Formula; Space group; Functional; Electron effective mass [electron masses]
Na5LiF6; P-3m1, trigonal; PBE; 0.62